| Crystal | Case | Functional | Remark | ⁵⁵Mn Fermi contact parameter [MHz] | Dipolar part T of the ⁵⁵Mn hyperfine interaction (A∥ = a_iso + 2T) [MHz] |
|---|---|---|---|---|---|
| β-trisilicon tetranitride | manganese replacing silicon (MnSi), charge +1, spin 1, about Cs symmetry, nucleus: Mn with 4 N at 1.74 to 1.78 Å, part of the defect and with the most spin | DD-PBE0 on HSE06 geometries | transition-metal guests' couplings missed their lab check; the orbital term is left out, and may be large | -85.7 | -31.5 |
| diamond cubic elemental silicon | manganese substitutional (MnSi), charge -1, spin 2, about Cs symmetry, nucleus: Mn with 4 Si at 2.43 to 2.47 Å, part of the defect and with the most spin | PBEsol on HSE06 geometries | transition-metal guests' couplings missed their lab check; may be spin-contaminated; the orbital term is left out, and may be large | -29.5 | -6.93 |